compound	case	functional	remark	result
SiO₂(101) surface (α-cristobalite) bearing 4.9 OH/nm² as single silanols	reaction O-H* + SiMe3Cl → O-SiMe3* + HCl (first ligand exchange), A = 1.63 nm² per surface cell	ωB97M-V//r2SCAN+rVV10	not checked against measurements	adsorption energy before reaction (negative if bound) -0.58 eV; net reaction energy including product desorption, from separated reactants to separated products -0.29 eV; reaction energy ΔE, separated reactants → separated products, at the most favorable site found -0.36 eV; reaction energy to the adsorbed product state, referenced to the separated reactants, before desorption -0.54 eV; desorption energy of the gaseous product 0.24 eV
Si(111):H (one H per top-layer Si)	reaction Si-H* + SiH3(NiPr2) → Si-SiH3* + HNiPr2 (ligand exchange on a hydrogen-ended surface), in-plane supercell area of 1.15 nm²	rev-vdW-DF2//r2SCAN+rVV10	not checked against measurements	reactant adsorption energy (negative if bound) -0.44 eV; reaction energy after byproduct desorption, relative to the separated reactants -0.08 eV; ΔE_rxn from separated reactants to products still adsorbed on the surface -0.38 eV; desorption energy of the gas-phase product 0.30 eV